{"formula": "a Si dangling bond (backed by three C) near the interface of SiO2 on the polar faces of 4H-SiC (model 2)", "case": "0.8 Å into the 4H-SiC from interface 1, the Si face, (0001), of 4H-SiC against SiO2", "xc": "HSE", "remark": "one site in one model", "total spin magnetic moment (q = -1) [Bohr magnetons]": 0.00, "Si–C bond length, the shortest bond of the Si atom, in charge state -1 [Å]": 1.977, "net atomic charge on the Si atom from IAO population analysis, charge state -1 [e]": 0.30}
{"formula": "V_O–N complex near the a-SiO2/a-InGaZnO4 interface, model 2", "case": "depth in a-InGaZnO4 = 1.2 Å, relative to interface 1", "xc": "HSE", "remark": "one site in one model", "total spin magnetic moment (q = -1) [Bohr magnetons]": 0.00, "N–Si bond length, the shortest bond of the N atom, in charge state -1 [Å]": 1.741, "net atomic charge on the N atom from IAO population analysis, charge state -1 [e]": -1.34}
{"formula": "threefold-coordinated Si with two O and one Si neighbours and an unpaired dangling bond, near the SiO2/Si(110) interface", "case": "depth in a-SiO2 = 1.4 Å, relative to interface 1", "xc": "HSE", "remark": "one site in one model", "total spin magnetic moment (q = -1) [Bohr magnetons]": 0.00, "Si–O bond length, the shortest bond of the Si atom, in charge state -1 [Å]": 1.684, "net atomic charge on the Si atom from IAO population analysis, charge state -1 [e]": 0.68}